Simulation summary

With r²SCAN, we obtain for an O atom (bonded to 4 Zn at 1.95 to 2.10 Å) in non-crystalline In-Zn oxide of metal composition In:Zn = 1:3 (undefected host, quenched structure no. 4) (remark: such values missed their lab check; a learned potential made the glass) a ¹⁷O quadrupolar coupling constant C_Q of 1.49 MHz and an EFG tensor asymmetry of 0.82. Calculations on an O atom (bonded to 1 In, 1 Ga and 1 Zn at 1.85 to 2.04 Å) in InGaZnO4 in a low-density amorphous state at 4.75 g/cm³ (undefected host, quenched structure no. 6) with r2SCAN with semicore states (remark: such values missed their lab check; a learned potential made the glass) yield a ¹⁷O quadrupolar coupling constant C_Q of 5.31 MHz. Calculations on an O atom (bonded to 3 In and 1 Ga at 1.99 to 2.36 Å) in amorphous InGaZnO_x (In/Ga/Zn molar ratio 3/1/2) (undefected host, quenched structure no. 6) with r²SCAN (remark: such values missed their lab check; a learned potential made the glass) yield a ¹⁷O quadrupolar coupling constant C_Q of -3.32 MHz and an EFG tensor asymmetry of 0.73. With r²SCAN, we obtain for an O atom (bonded to 1 In, 2 Ga and 1 Zn; 3.83 Å from the defect) at an O vacancy holding one H (charge -1; as H on metal; the missing O was bonded to 1 Ga and 3 Zn; nearest metals Ga at 1.6 Å, Zn at 1.6 Å, Ga at 2.0 Å, Ga at 3.2 Å and Ga at 3.3 Å) in amorphous In-Ga-Zn oxide (In:Ga:Zn = 1:3:2) (remark: such values missed their lab check; a learned potential made the glass; it may ionize in a larger cell; metals trap two of the electrons, and in HSE06 such forms are almost never as stable as charge +1) a ¹⁷O quadrupolar coupling constant C_Q of 3.67 MHz and an EFG tensor asymmetry of 0.85.